DFT results

[HSE06] O-vacancy defect near the interface of an amorphous SiO2 film on amorphous InGaZnO4, a-InGaZnO4 side, 0.8 Å from interface 1, local coordination 1 Ga + 1 In + 1 Si (remark: one site in one model; one charge is only metastable; the glass itself may hold the carrier; a lower structure may be missing; this method missed its lab check): Et − Ev (+2/0), a-InGaZnO4 = 3.19 eV, separation between the amorphous InGaZnO4 conduction-band edge and the +2/0 trap level, EC − Et = -0.57 eV, Et − Ev (+2/0), a-SiO2 = 3.57 eV, separation between the amorphous SiO2 conduction-band edge and the +2/0 trap level, EC − Et = 3.90 eV
[TASK] oxygen-vacancy–hydrogen complex near the interface of an amorphous Al2O3 film on amorphous InGaZnO4, a-Al2O3 side of interface 1, d = 0.6 Å (remark: one site in one model; the passivant doesn't stay bonded at the defect; its depth differs with its charge; the same calculation in HSE06 missed its lab check): Et − Ev (+3/+1), a-InGaZnO4 = 2.44 eV
[TASK] interstitial oxygen near the interface between amorphous HfO2 and the underlying amorphous InGaZnO4, 3.9 Å from interface 1 in a-HfO2, coordinated by 3 Hf and 1 O in the +2 charge state and by 3 Hf in the -2 charge state (remark: one site in one model; includes a wider rearrangement of the stack; the defect moves or rebonds away from this site; not converged with the cell's size; its depth differs with its charge; the same calculation in HSE06 missed its lab check): Et − Ev (+1/-2), a-InGaZnO4 = 1.30 eV